First-principles data

Calculations on Co2NiGe2Si (No. 156) with PBEsol yield a formation energy of -0.22 eV atom⁻¹.
With PET-MAD-S 1.6+D3(BJ) (machine-learned potential), we obtain for chernovite-(Y) (YAsO4) (-0.8% strain applied along the [100] axis) an energy relative to the unstrained structure of 0.576 meV/atom and a σ_uniaxial (tensile > 0) of -1.813 GPa.
Calculations on Li2ZrSeO6 (R3) with LDA yield a calculated lowest direct bandgap of 2.615 eV.
With PBEsol, we obtain for LiSbHf2O6 (No. 121) a volume per atom of 12.6 A^3/atom.
Calculations on Ge4WSnO8 (No. 10) with PBE yield a mean density of states in a window of roughly ±0.4 eV centred on EF of 0.193 states/eV per atom.
Calculations on Li2GeWTe6 (No. 146) with PET-MAD-S 1.6 (machine-learned potential) (remark: without LO-TO splitting) yield a maximum zone-center phonon frequency (no LO-TO splitting) of 334 cm⁻¹.
Calculations on HfZr5N6 (P-6m2) (+3.6% biaxial strain in the (10-10) plane, other dimensions held) with r2SCAN yield a calculated energy band gap of 0.00 eV.
With PBEsol, we obtain for Pb2HfTiO6 (No. 123) a volume per atom of 13.0 A^3/atom.
With PBE, we obtain for InBP2 (No. 156) (remark: without LO-TO splitting) a maximum zone-center phonon frequency (no LO-TO splitting) of 691 cm⁻¹.
Calculations on YMn8Ni4 (No. 139) with PBE yield a net spin moment of 0.00 μB/atom.
With r2SCAN, we obtain for vacancy-ordered double perovskite Cs2PtBr6 a volume per atom of 35.0 A^3/atom.
Calculations on GeSSe (P3m1) (+0.5% uniaxial strain along [1-100]) with PBE+D3 yield an energy relative to the unstrained structure of 0.191 meV/atom and a σ_uniaxial (tensile > 0) of 0.578 GPa.
Calculations on Ga2PAs (P3m1) with LDA yield an elastic constant C33 of 168.5 GPa, an elastic constant C44 of 44.76 GPa, a ν_VRH of 0.243, a Vickers hardness (empirical model) of 7.642 GPa, a polycrystalline longitudinal sound velocity of 5.516 km/s and a polycrystalline transverse sound velocity of 3.212 km/s.
With HSE06, we obtain for NaAuC2N2 (No. 148) a calculated energy band gap of 2.23 eV.
With PET-OMat-S+D3(BJ) (machine-learned potential), we obtain for BaLaBiCl8 (No. 5) (-1% strain applied along the [010] axis) a volume per atom of 26.0 A^3/atom.
With PBEsol, we obtain for Fe7Ru (P-6m2) (at 4 GPa) (remark: doubtful) a volume per atom of 10.2 A^3/atom.